When vanadium impurity at the CSL Σ3 (112)[1-10] symmetric tilt boundary in face-centred cubic copper (one solute atom per 0.63 nm²) is calculated with DFT-PBEsol (remark: the same calculation in r2SCAN missed its lab check), the E_seg,min (from a bulk Cu substitutional site, negative if bound) is -0.09 eV.